Crystal; Theory; ε(0); expt.
B3 AlAs; PBEsol; 12; static permittivity 10.06 (zincblende)